First-principles data

1. amorphous In-Ga-Zn-O (In:Ga:Zn = 4:2:3), Zn atom (bonded to 4 O at 1.91 to 2.00 Å), pristine, quenched model 2: HSE06 on r²SCAN geometries (remark: such values missed their lab check; a learned potential made the glass) C_Q(⁶⁷Zn) 20.4 MHz
2. glassy InGaZnO₄, Zn atom (bonded to 4 O; 2.78 Å from the defect) at an O vacancy (charge 0; the missing O was bonded to 2 In and 2 Zn; nearest metals In at 1.4 Å, Zn at 1.8 Å, In at 2.4 Å, Zn at 2.8 Å and In at 3.8 Å): DFT (r2SCAN) (remark: such values missed their lab check; a learned potential made the glass) C_Q(⁶⁷Zn) 28.7 MHz, electric-field-gradient (EFG) asymmetry η 0.56